First-principles data

Formula & Symmetry & Method & Remark & Formation energy [eV per atom] \\
\hline
BaAgCuAs2 & I-4m2 & OFR2 & - & -0.5 \\
BeHgMg2S5TeZn2 & No. 1 & LDA & doubtful: it includes the strain energy of another functional's geometry & -0.9 \\
MgAl2Se4 & I-42m & PET-MAD-S 1.6 (machine-learned potential) & - & -1.2 \\
Ca3InN & No. 221 & r²SCAN+D3(BJ) & - & -0.8 \\
AgGaY2 & No. 123 & AM05 & doubtful: it includes the strain energy of another functional's geometry & -0.5 \\
RbK2LaBr6 & R3 & r²SCAN+SOC & - & -2.2 \\
GeIrSr2 & No. 38 & WC & doubtful: it includes the strain energy of another functional's geometry & -0.5 \\
BiIMgS2 & No. 12 & HSE06 & - & -0.9 \\